Calculated properties

1. gaseous CH2SiH3, name: silylmethyl radical: ωB97X-D3(BJ) distance between Si and C 1.844 angstrom, bond length r(C-H) 1.086 angstrom, minimum Si-H bond length 1.484 angstrom, maximum bond length d_max(Si–H) 1.489 angstrom
2. gaseous SiMe(NH2)3, name: triamino(methyl)silane: ωB97X-D3(BJ) distance between Si and C 1.868 angstrom, distance from the silicon centre to a ligand nitrogen atom 1.725 angstrom, smallest angle subtended at silicon by its carbon and nitrogen neighbours 105 °, largest ∠C–Si–N 119 °, smallest ∠(N–Si–N) 103 °, largest N–Si–N bond angle 121 °
3. second intermediate in the aqueous cleavage of the Si-C bond of SiF3-CH3 (a cluster model of a low-k organosilicate) by HF2⁻, 3 further explicit waters, etchant at 1 mol/L, associative path; at this point: adduct: B3LYP-D4/C-PCM Si–C_LG distance (LG: leaving group) 1.908 angstrom
4. the intermediate in the aqueous cleavage of the Si-C bond of Si(OH)3-CH=CH2 (a cluster model of a low-k film, as made or after a plasma) by OH⁻, 3 further explicit waters, etchant at 1 mol/L, associative path; at this point: adduct: B3LYP-D4/C-PCM Si–C_LG distance (LG: leaving group) 1.889 angstrom
5. gaseous SiMe3(NEtMe)⁺, doublet, cation of: (ethylmethylamino)trimethylsilane: ωB97X-D3(BJ) distance from the silicon centre to a ligand carbon atom 1.848 angstrom, distance between Si and N 1.863 angstrom, θ(C–Si–C) 114 °, smallest angle subtended at silicon by its carbon and nitrogen neighbours 103 °, largest ∠C–Si–N 106 °
6. the gas-phase ligand exchange Si(CH3)3(N(CH3)2) + Zn(C2H5)2 → Si(CH2CH3)(CH3)2(N(CH3)2) + Zn(C2H5)(CH3): ωB97X-D3(BJ) Si-C distance (new bond, first product) 1.88 angstrom, Mayer bond index for the Si-C bond formed in the first product 1.08, Hirshfeld charge q(Si) in the first product 0.41 e, r_Zn–C (new bond in product 2) 1.94 angstrom, Zn–C Mayer bond order in the second product (new bond) 1.01, q_Hirshfeld(Zn) in product 2 0.48 e
7. gas-phase silylation reaction SiCl(CH3)3 + Si2H6 → CH3SiCl(CH3)SiH3 + SiH3CH3: ωB97X-D3(BJ) R_Si–C (reacting bond in reactant 1) 1.86 angstrom, Si–C Mayer bond order in the first reactant (reacting bond) 1.15, q(Si) (Hirshfeld, reactant 1) 0.39 e, reacting Si–Si bond distance in reactant 2 2.33 angstrom, Mayer bond order of the reacting Si–Si bond in the second reactant 0.95, partial atomic charge (Hirshfeld) on the reacting silicon of the second reactant 0.2 e
8. gaseous Si(vinyl)F2⁻, singlet, anion of: difluoro(vinyl)silicon: ωB97X-D3(BJ) distance from the silicon centre to a ligand carbon atom 1.938 angstrom, distance from the silicon centre to a ligand fluorine atom 1.688 angstrom, C-Si-F bond angle 96 °, θ(F–Si–F) 97 °
9. fourth transition state in the aqueous cleavage of the Si-C bond of SiF3-CH3 (a cluster model of a low-k organosilicate) by acid hydrolysis with H3O⁺, 3 further explicit waters, etchant at 1 mol/L, associative path; at this point: Si-O forms, Si-C breaks and 3 H transfers: B3LYP-D4/C-PCM Si–C_LG distance (LG: leaving group) 2.021 angstrom, unsigned wavenumber of the imaginary mode 1158 cm⁻¹, forming Si–O bond distance 3.126 angstrom, bond angle between the attacking and departing groups 56 °
10. gaseous SiMe3(SMe): PBE0-D3(BJ) Si-C internuclear separation (center-ligand) 1.867 angstrom, Si-S internuclear separation (center-ligand) 2.146 angstrom, IAO charge on the central Si 1.10 e, net atomic charge of the central silicon atom by Bader partitioning 2.81 e
11. gaseous Si(CH2SiMe3)Cl3⁻, doublet, anion of: trichloro(trimethylsilylmethyl)silane: ωB97X-D3(BJ) distance from the silicon centre to a ligand carbon atom 1.877 angstrom, min. Si-Cl distance (centre to ligand) 2.122 angstrom, longest Si(center)–Cl(ligand) distance 2.293 angstrom, smallest C-Si-Cl angle (at the central atom) 95 degrees, largest C-Si-Cl angle (at the central atom) 105 degrees, smallest Cl-Si-Cl angle (at the central atom) 99 degrees
12. transition state of the gas-phase reaction Hf(CH3)2Cp2 + cyclo[OSiH2OSiH2OSiH2] → Hf(OSiH2OSiH2OSiH2CH3)(CH3)Cp2, singlet path; second reactant: a molecular model of a siloxane ring of three Si; surface modeled: silica: ωB97X-D3(BJ) forming Si–C bond length 2.28 angstrom, Mayer bond order of the incipient Si···C bond 0.51
13. first intermediate in the aqueous cleavage of the Si-C bond of Si(CH2SiH3)(OH)2-CH2SiH3 (a cluster model of SiC or SiCO) by HF, 3 further explicit waters, etchant at 1 mol/L, dissociative path; at this point: with the bond broken and nothing in its place: B3LYP-D4/C-PCM Si–C_LG distance (LG: leaving group) 3.869 angstrom
14. gaseous Si(tBu)Cl3: PBE0-D3(BJ) Si-C internuclear separation (center-ligand) 1.873 angstrom, Si-Cl internuclear separation (center-ligand) 2.044 angstrom, IAO charge on the central Si 1.12 e, net atomic charge of the central silicon atom by Bader partitioning 2.87 e
15. first intermediate in the aqueous cleavage of the Si-C bond of Si(OH)3-CH2SiH3 (a cluster model of SiC or SiCO) by acid hydrolysis with H3O⁺, 1 further explicit water, etchant at 1 mol/L, dissociative path; at this point: with the bond whole: B3LYP-D4/C-PCM Si–C_LG distance (LG: leaving group) 2.109 angstrom
16. the first transition state in the aqueous cleavage of the Si-C bond of Si(OH)3-CH2OH (a cluster model of a low-k film, as made or after a plasma) by OH⁻, 3 further explicit waters, etchant at 1 mol/L, associative path; at this point: Si-O forms: B3LYP-D4/C-PCM Si–C_LG distance (LG: leaving group) 1.894 angstrom, unsigned wavenumber of the imaginary mode 194 cm⁻¹, forming Si–O bond distance 2.328 angstrom, bond angle between the attacking and departing groups 82 °
17. gaseous Si(nBu)F2⁻, singlet, anion of: butyldifluorosilicon: ωB97X-D3(BJ) distance from the silicon centre to a ligand carbon atom 1.945 angstrom, distance from the silicon centre to a ligand fluorine atom 1.694 angstrom, smallest angle subtended at silicon by its carbon and fluorine neighbours 96 °, largest ∠C–Si–F 97 °, θ(F–Si–F) 97 °
18. gas-phase reaction SiCl(CH3)3 + Si(CH3)(OSiH3)3 → Si(CH3)4 + SiCl(OSiH3)3, second reactant: a molecular model of a methyl; surface modeled: a low-k organosilicate: ωB97X-D3(BJ) Si-C distance (new bond, first product) 1.88 angstrom, Mayer bond index for the Si-C bond formed in the first product 1.12, Hirshfeld charge q(Si) in the first product 0.39 e, r_Si–Cl (new bond in product 2) 2.06 angstrom, Si–Cl Mayer bond order in the second product (new bond) 1.12, Hirshfeld (stockholder) charge on the reaction-centre Si of the second product 0.57 e
19. first transition state in the aqueous cleavage of the Si-C bond of Si(OH)3-CH2SiH3 (a cluster model of SiC or SiCO) by F⁻ with NH4⁺, 3 further explicit waters, etchant at 1 mol/L, its parts already together, associative path; at this point: Si-F forms: B3LYP-D4/C-PCM Si–C_LG distance (LG: leaving group) 1.856 angstrom, unsigned wavenumber of the imaginary mode 159 cm⁻¹, forming Si–F bond distance 2.308 angstrom, bond angle between the attacking and departing groups 85 °
20. gaseous SiEtCl2⁺, singlet, cation of: dichloro(ethyl)silicon: ωB97X-D3(BJ) distance from the silicon centre to a ligand carbon atom 1.823 angstrom, distance from the silicon centre to a ligand chlorine atom 1.958 angstrom, smallest angle subtended at silicon by its carbon and chlorine neighbours 121 °, largest ∠C–Si–Cl 122 °, θ(Cl–Si–Cl) 117 °
21. reactant complex of the gas-phase ligand exchange Al(CH3CH(CH3)O)(CH3)2 + SiH3N(CH3)2 → Al(CH3CH(CH3)O)(N(CH3)2)(CH3) + SiH3CH3, spin singlet: ωB97X-D3(BJ) d(Si–C) for the bond formed by the reaction 3.97 angstrom, Mayer bond order for the silicon–carbon bond established in the course of the reaction 0.00
22. gaseous SiMeF2, name: difluoro(methyl)silicon: ωB97X-D3(BJ) distance between Si and C 1.864 angstrom, distance from the silicon centre to a ligand fluorine atom 1.604 angstrom, C-Si-F bond angle 109 °, θ(F–Si–F) 106 °
23. gaseous SiMe3F, name: fluorotrimethylsilane: ωB97X-D3(BJ) distance from the silicon centre to a ligand carbon atom 1.861 angstrom, distance between Si and F 1.619 angstrom, θ(C–Si–C) 112 °, C-Si-F bond angle 107 °
24. gaseous Si(iBu)F3⁺, doublet, cation of: trifluoro(isobutyl)silane: ωB97X-D3(BJ) distance from the silicon centre to a ligand carbon atom 1.958 angstrom, distance from the silicon centre to a ligand fluorine atom 1.556 angstrom, smallest angle subtended at silicon by its carbon and fluorine neighbours 104 °, largest ∠C–Si–F 107 °, smallest ∠(F–Si–F) 112 °, largest F–Si–F bond angle 113 °
25. gaseous Si(nBu)Cl2, name: butyldichlorosilicon: ωB97X-D3(BJ) distance from the silicon centre to a ligand carbon atom 1.874 angstrom, distance from the silicon centre to a ligand chlorine atom 2.058 angstrom, smallest angle subtended at silicon by its carbon and chlorine neighbours 108 °, largest ∠C–Si–Cl 109 °, θ(Cl–Si–Cl) 108 °
26. second transition state in the aqueous cleavage of the Si-C bond of SiF3-CH3 (a cluster model of a low-k organosilicate) by water, 2 further explicit waters, in pure water, associative path; at this point: H transfer: B3LYP-D4/C-PCM Si–C_LG distance (LG: leaving group) 1.846 angstrom, unsigned wavenumber of the imaginary mode 72 cm⁻¹
27. intermediate in the aqueous cleavage of the Si-C bond of Si(OH)3-CH2NH2 (a cluster model of a low-k film, as made or after a plasma) by F⁻, 3 further explicit waters, etchant at 1 mol/L, associative path; at this point: adduct: B3LYP-D4/C-PCM Si–C_LG distance (LG: leaving group) 1.966 angstrom, d(Si–F) of the new bond 1.819 angstrom, angle between the newly bound group and the leaving group at the reaction center 169 °
28. the third transition state in the aqueous cleavage of the Si-C bond of Si(OH)3-CH2SiH3 (a cluster model of SiC or SiCO) by H3PO4, 3 further explicit waters, etchant at 1 mol/L, dissociative path; at this point: H transfer: B3LYP-D4/C-PCM Si–C_LG distance (LG: leaving group) 4.113 angstrom, unsigned wavenumber of the imaginary mode 621 cm⁻¹
29. gaseous SiMeF3: PBE0-D3(BJ) Si-C internuclear separation (center-ligand) 1.827 angstrom, Si-F internuclear separation (center-ligand) 1.579 angstrom, IAO charge on the central Si 1.95 e, net atomic charge of the central silicon atom by Bader partitioning 3.21 e
30. the first transition state in the aqueous cleavage of the Si-C bond of Si(NH2)3-CH2SiH3 (a cluster model of SiCN) by water, 3 further explicit waters, in pure water, associative path; at this point: Si-O forms: B3LYP-D4/C-PCM Si–C_LG distance (LG: leaving group) 1.879 angstrom, unsigned wavenumber of the imaginary mode 112 cm⁻¹, forming Si–O bond distance 2.587 angstrom, bond angle between the attacking and departing groups 175 °
31. third transition state in the aqueous cleavage of the Si-C bond of Si(CH2SiH3)2F-CH2SiH3 (a cluster model of SiC or SiCO) by water, 3 further explicit waters, in pure water, associative path; at this point: Si-C breaks and 2 H transfers: B3LYP-D4/C-PCM Si–C_LG distance (LG: leaving group) 2.703 angstrom, unsigned wavenumber of the imaginary mode 358 cm⁻¹
32. first intermediate in the aqueous cleavage of the Si-C bond of Si(OH)3-C≡CH (a cluster model of a low-k film, as made or after a plasma) by F⁻, 3 further explicit waters, etchant at 1 mol/L, associative path; at this point: adduct: B3LYP-D4/C-PCM Si–C_LG distance (LG: leaving group) 1.919 angstrom, d(Si–F) of the new bond 1.764 angstrom, angle between the newly bound group and the leaving group at the reaction center 180 °